Simulation summary

## InAlTe3 [Cc]
PBEsol results
elastic Debye temperature: 168.7 K

## ZrSn2 [Cmcm]
PBEsol results
elastic Debye temperature: 300.2 K

## Pd2PtSn [P4/mmm]
HISS results
elastic Debye temperature: 300.9 K

## In2BiTe [R-3m]
PBEsol results
elastic Debye temperature: 171.8 K

## Pt5Sn [C2/m]
HSE06 results
elastic Debye temperature: 203.6 K

## NbPt3 [P4/mmm]
r2SCAN results
elastic Debye temperature: 299.9 K

## SrLaAgS3 [C2/m]
PET-OMAD-S (machine-learned potential) results
elastic Debye temperature: 243.2 K

## Hg4SSe3 [Pm]
PBEsol results
elastic Debye temperature: 147.2 K